DFT results

Q: What does r²SCAN + transition-state theory with r²SCAN vibrations give for a native Si interstitial in tetragonal W5Si3 in I4/mcm (remark: this method missed its lab check on diffusion in compounds)?
A: The log10 D_defect (cm²/s) at 300 °C, in-plane (⊥ c) is -13.7.

Task: estimate the ωB97M-V//ωB97X-D3(BJ) (ωB97X-V for some structures) result for the product complex of the gas-phase ligand exchange MoO2(acac)2 + AlH3 → MoH(O)2(acac) + AlH2(acac) (singlet; acac: acetylacetonate) (remark: not checked against measurements).
Answer: enthalpy at 298 K with respect to the infinitely separated reactants -216.2 kJ/mol

Task: estimate the r2SCAN result for an NbOI2-type monolayer of NbOCl2 (in a form with the cell's two metals shifted opposite ways, on its own relaxed lattice) (remark: not checked against measurements).
Answer: energy difference ΔE (this structure minus the polar one) 4.98 meV per 8-atom cell

Q: What does RPBE ΔSCF on r²SCAN+rVV10 geometries give for a C atom (bonded to 2 H and C, and to 3 Ru of the surface) of intact adsorbed (2,4-dimethylpentadienyl)(ethylcyclopentadienyl)ruthenium on pristine Ru(0001) (coverage 0.99 × 10¹⁴ cm⁻²) (remark: its lab check passed, but had no case like this; partly dissociated, with a bond stretched by over 18%)?
A: The Fermi-referenced C 1s XPS binding energy calibrated to a single measured peak is 284.82 eV.

Q: What does r²SCAN+rVV10 on rev-vdW-DF2 geometries give for an ordered monolayer of the phosphonic acid C11H25O3P (R-PO(OH)2 → RPO3H* + ½ H2, R = undecyl) on pristine Mo(110) (coverage 4.77 molecules nm⁻², 1 per surface cell) (remark: this kind of calculation missed its lab check; such changes were mostly too negative)?
A: The ΔWF upon coating is -2.77 eV.

Q: What does transition-state theory on r²SCAN+rVV10 (no better than guessing on published processes) give for the initial uptake of MoCl5 after the inhibitor pyridine (100 Pa; a full layer wherever it stays) on bare Mo(110) versus amorphous HfO2 with 6.7 OH per nm² (precursor at 10 Pa) (remark: this method missed its lab check on sticking probabilities; first steps on ideal surfaces, not a film's selectivity; one patch of a glass that a learned potential made; this approach missed its lab check on selectivity; uptake on HfO2 may be too high; uptake on Mo(110) may be too high)?
A: The log10(R_Mo(110)/R_HfO2) for uptake at 250 °C is 0.0 and the log10(R_Mo(110)/R_HfO2) for uptake at 400 °C is 0.0.

Task: estimate the ωB97M-V/SMD//B3LYP-D4 result for the first transition state in the aqueous cleavage of the Si-O bond of Si(CH3)2(CH2OC(O)(C(CH3)(=CH2)))-OCH3 by OH⁻ (3 further explicit waters, etchant at 1 mol/L, associative path; at this point: Si-O forms).
Answer: Wiberg bond order between the central Si and the leaving O 0.66, IAO atomic charge at the Si centre 1.51 e, q_IAO(leaving O) -0.77 e and Wiberg index of the developing Si···O bond 0.12

Task: estimate the r2SCAN result for a Ga atom (neighbours O at 1.88, 1.92, 2.00, 2.01 and 2.03 Å; nearest metal Ga at 2.85 Å; 4.36 Å from the defect) at an O vacancy holding two H (charge +1; as H2; the missing O was bonded to 3 Ga; nearest metals Ga at 1.7 Å, Ga at 2.6 Å, Ga at 2.8 Å, Ga at 2.9 Å and Ga at 3.4 Å) in amorphous Ga-Zn oxide (Ga:Zn = 5:1) (remark: not checked against measurements; a learned potential made the glass; this method's Ga and In couplings were 30 to 70% too small in two measured radicals; the isotropic part lacks core polarization; this form is never the stable one in HSE06).
Answer: ⁶⁹Ga isotropic hyperfine coupling constant 81.8 MHz, gallium-69 principal hyperfine value of least magnitude 79.3 MHz, principal ⁶⁹Ga HFCC (middle in magnitude) 79.4 MHz and principal value of A(⁶⁹Ga) with the largest magnitude 86.7 MHz

Q: What does LDA give for wurtzite AlN containing 16.7 at.% lanthanum relative to total cations ((0001) epitaxial film, +2% biaxial strain, alloy modeled by one Al40La8N48 SQS) (remark: not checked against measurements)?
A: The static k value perpendicular to the c-axis at fixed strain is 12.07 and the static dielectric tensor component ε33 at fixed strain is 14.09.

Q: What does DD-r²SCAN give for a defect pair of interstitial H and an O vacancy defect in monoclinic Ga2O3 (O site surrounded by 3 Ga atoms averaging 1.91 Å away, m_tot(q = +3) = 0 μB, m_tot(q = +2) = 1 μB, q = +3 not in its ground-state configuration) (remark: it has rearranged away from the named sites; one charge is never the lowest (negative U); the pair isn't bound at some charges)?
A: The total mass-weighted distortion ΔQ (+3/+2) is 6.99 amu^½ Å and the largest atomic displacement between the +3 and +2 charge states is 0.74 angstrom.

Q: What does ωB97M-V//ωB97X-D3(BJ) give for the gas-phase DEA reaction RuS2 + e⁻ → RuS + S⁻ (remark: not checked against measurements; unsure, as CCSD(T) disagrees; a ground state's spin is unsure)?
A: The thermochemical threshold at 0 K is 1.27 eV.

Task: estimate the r²SCAN on r²SCAN+rVV10 geometries result for the reaction Si-O + NH3 → Si-NH2 + H-O of one molecule with one Si-O bond in Si28B6P4O75 glass (a borophosphosilicate with Si, B and P in the atomic proportions 14:3:2) (one bond chosen as representative, 1.61 Å long, coordination 4 O at the attacked Si and 2 Si at the leaving O, angle at that O 139°) (remark: the same calculation in r2SCAN+rVV10 missed its lab check on reaction energies; the glass is a bond-switching model; other bonds change too).
Answer: E(product) − E(empty glass) − E(free molecule) 0.94 eV

Task: estimate the HSE06 result for a defect pair of a native Si interstitial and a substitutional As dopant in c-Si (most stable configuration of each charge state) (remark: the pair may not be bound).
Answer: relaxation volume ΔV_rel of the +3 charge state, Fermi energy at the valence band edge 15.9 Å³, relaxation volume in charge state +3 with the Fermi level at the conduction band minimum 7.4 Å³, (dE_f/dε_∥)_min over orientations, (001) biaxial strain, tension positive, q = +3, EF = E_VBM -128 meV/%, maximum dE_f/dε over defect orientations for biaxial tensile strain in the (001) plane, q = +3, EF at the VBM -110 meV/%, strain sensitivity of the defect formation energy under [110] uniaxial tensile stress, signed minimum over orientations (q = +3, Fermi level at VBM) -60 meV/% and max ∂E_form/∂ε for [110] uniaxial stress, tension positive, maximum taken over orientations, charge state q = +3, εF = VBM -47 meV/%

Q: What does r²SCAN+rVV10 give for Ti(OMe)4 adsorbed on hydroxylated monoclinic HfO2(-111), with 2.3 terminal OH and 2.3 bridging OH per nm² (molecularly adsorbed at 0.76 per nm²) (remark: a bond of the surface opens)?
A: The sum of the net atomic Bader charges over the adsorbate is -0.04 e and the E_vac(after adsorption) − E_vac(before adsorption) is -1.25 eV.

Task: estimate the ωB97M-V//ωB97X-D3(BJ) result for gaseous MoCl5⁻ (anion of: molybdenum pentachloride).
Answer: ground-state 2S + 1 value 3

Q: What does PBE0-D4//rev-vdW-DF2 give for solid Ca(diglyme)(C2H12B2N)2 (C2H12B2N has SMILES [BH3-][N+]([BH3-])(C)C) (4 formula units per primitive unit cell of the Pnma molecular crystal) (remark: the same calculation in rev-vdW-DF2 missed its lab check on differences between like compounds)?
A: The energy of sublimation in the static-lattice approximation is 125.8 kJ/mol, the molar enthalpy of sublimation at T = 298 K, taken as the electronic sublimation energy minus 2RT is 120.8 kJ/mol and the van der Waals (D4) contribution to the static-lattice sublimation energy is 105.5 kJ/mol.

Q: What does PBEsol give for wurtzite AlN with In on 33.3% of the cation sites ((0001) film at -2% biaxial strain, one quasi-random Al32In16N48 cell) (remark: the same calculation in r2SCAN+rVV10 missed its lab check)?
A: The ε∞,⊥ is 5.40 and the out-of-plane optical dielectric constant (parallel to c) is 5.74.

Task: estimate the ωB97M-V//r²SCAN+rVV10 result for CHF3/β-Si3N4(0001) with 6.0 NH2 and 6.0 NH per nm² (molecularly adsorbed at 0.67 per nm²) (remark: not checked against measurements).
Answer: adsorption energy (negative if bound) -0.48 eV

Task: estimate the CCSD(T)//ωB97X-D3(BJ) result for O-atom loss on electron ionization of gaseous MnOF2 (products: MnF2⁺ + O + 2 e⁻) (remark: not checked against measurements; some of this molecule's thresholds have a large triples correction; spin-contaminated).
Answer: thermochemical threshold at 0 K 13.97 eV

Q: What does rev-vdW-DF2 give for AlH(N(CH3)2)2 adsorbed on Al-terminated γ-TiAl(110)?
A: The ΔZPE of adsorption is 0.06 eV, the Bader net charge Q_ads is -1.31 e, the ΔΦ upon adsorption (1 adsorbate per 1.37 nm²) is -0.73 eV and the top harmonic vibrational frequency of the adsorbed species is 3014 1/cm.

Task: estimate the DD-PBE0 on HSE06 geometries result for a N substitutional on O in C-type Y2O3 (charge 0, spin 1/2, about C1 symmetry, nucleus: O with 4 Y at 2.26 to 2.33 Å, 3.04 Å from the atom with the most spin).
Answer: ¹⁷O A_iso -8.69 MHz, b(¹⁷O) in A∥ = a + 2b -4.49 MHz, ¹⁷O quadrupole coupling constant 0.65 MHz and integrated spin magnetization in the atom's Voronoi volume 0.026 electrons

Q: What does optB88-vdW//rev-vdW-DF2 give for Ni(cyclo[C(CHCH3)CHCHCHCH])(EtCp) adsorbed on Si-terminated NiSi2(111) (remark: the same calculation in rev-vdW-DF2 missed its lab check)?
A: The formation energy relative to Ni(s), CH4(g) and H2(g) is 13.36 eV.

Q: What does HSE06 give for t-ZrO2:Al (P42/nmc) with 18.8% Al on the cation sublattice and 4.69% charge-compensating V_O on the O sublattice (unstressed, disorder represented by a single Zr26Al6O61 quasirandom cell) (remark: the same calculation in r2SCAN+rVV10 missed its lab check; the tetragonal cell is distorted, and is tetragonal only on average)?
A: The average low-frequency dielectric constant at constant strain is 24.1, the lowest principal low-frequency permittivity at constant strain, electronic plus ionic is 19.6, the intermediate principal low-frequency dielectric constant at constant strain, ionic plus electronic is 24.9 and the highest principal static relative permittivity at constant strain is 27.7.

Task: estimate the B2GP-PLYP-D3(BJ)//ωB97X-D3(BJ) result for the electron-induced loss of a singly charged chlorine cation from gas-phase IrHCl leaving neutral IrH and 2 free electrons (remark: not checked against measurements).
Answer: thermochemical threshold at 0 K 16.22 eV

Q: What does RPBE on r²SCAN geometries give for tantalum vacancy in amorphous Ru50Ta50 (average over sites) (remark: not checked against measurements; a learned potential made the glass; only 2 sites gave a value; sites were chosen for an easy hop of the host's atom)?
A: The vacancy migration barrier via a neighboring Ta atom is 0.78 eV.

Task: estimate the r2SCAN result for interstitial F in amorphous In-Ga oxide (In:Ga = 1:1) (charge -1, as a fluoride ion, with F bonded to In at 2.17 Å, Ga at 2.24 Å, In at 2.62 Å) (remark: a learned potential made the glass).
Answer: highest harmonic frequency from a partial Hessian of the defect atoms only 335 1/cm and QTAIM charge of that F atom -0.81 e

Task: estimate the B2GP-PLYP-D3(BJ)//ωB97X-D3(BJ) result for the gas-phase dissociative ionization e⁻ + ZrCl3(NHtBu) → ZrCl3⁺ + NHtBu + 2 e⁻ (remark: not checked against measurements).
Answer: thermochemical threshold at 0 K 12.13 eV

Q: What does HSE06 ΔSCF on r²SCAN geometries give for an O atom (of a hydroxyl; neighbours Zn at 2.03 Å (which has 5 O), Zn at 2.07 Å (4 O), In at 2.48 Å (6 O); H at 0.970 Å; 0.97 Å from the defect) at interstitial H (charge -1; as a hydroxyl; nearest metals Zn at 2.4 Å, Zn at 2.5 Å, Zn at 2.6 Å, In at 2.8 Å and Zn at 3.1 Å) in amorphous In-Ga-Zn oxide (In:Ga:Zn = 1:1:2) (remark: a learned potential made the glass; it may ionize in a larger cell; metals trap two of the electrons, and in HSE06 such forms are almost never as stable as charge +1; without the cell's charged background, about 0.2 eV higher per unit of positive charge)?
A: The O 1s BE shift vs. mean O BE of the defect-free film is 1.11 eV.

Task: estimate the PBEsol result for t-HfO2:Mn (P42/nmc) with 3.12% Mn on the cation sublattice and 1.56% charge-compensating V_O on the O sublattice (unstressed, disorder represented by a single Hf31MnO63 quasirandom cell) (remark: the same calculation in r2SCAN+rVV10 missed its lab check; the tetragonal cell is distorted, and is tetragonal only on average; the cell is held, and may deform if free; linear only in small fields; functionals disagree widely).
Answer: average low-frequency dielectric constant at constant strain 39.7, lowest principal low-frequency permittivity at constant strain, electronic plus ionic 20.8, intermediate principal low-frequency dielectric constant at constant strain, ionic plus electronic 44.2 and highest principal static relative permittivity at constant strain 54.1

Task: estimate the HSE06 ΔSCF on r²SCAN geometries result for a Zn atom (with a share of the trapped electrons; neighbours O at 1.94, 1.94 and 2.37 Å; nearest metal Ga at 2.36 Å; 1.82 Å from the defect) at an O vacancy holding one H (charge -1; as H on metal; the missing O was bonded to 2 Ga and 2 Zn; nearest metals Ga at 1.3 Å, Zn at 1.8 Å, Zn at 2.0 Å, Zn at 3.1 Å and Ga at 3.6 Å) in amorphous In-Ga-Zn oxide (In:Ga:Zn = 1:3:6) (remark: not checked against measurements; a learned potential made the glass; metals trap two of the electrons, and in HSE06 such forms are almost never as stable as charge +1; includes a lasting rearrangement of the glass; without the cell's charged background, about 0.2 eV higher per unit of positive charge).
Answer: Zn 2p BE shift vs. mean Zn BE of the defect-free film 0.33 eV

Task: estimate the PBEsol + Kubo-Greenwood result for randomly placed Si vacancies in VSi2 in P6222 (5.8 per 100 lattice sites, or 9% of the Si sites, atoms at rest, averaged over directions) (remark: not checked against measurements; the host has few or slow carriers, so it may be off severalfold).
Answer: residual resistivity ρ0 164 μΩ cm and ρ_res/c (c = defect concentration) 28 μΩ cm per % of sites

Q: What does r²SCAN + Boltzmann transport give for CsCl-type NiAl(111) (Al-term.) + 1 C(ads) per cell (slab cell with in-plane area A = 128 Å^2) (remark: this method missed its lab check on pure metals)?
A: The diffuse scattering fraction 1 - p (0 for specular scattering) is 0.840, the resistivity size-effect coefficient per surface, Δρ × t, thick-film limit is 13.26 μΩ cm nm, the σd (diffuse scattering, per defect) is 8.3 Å² and the defect-induced increase in the resistivity-thickness product, scaled to a defect density of 1 nm⁻² is 1.30 μΩ cm nm.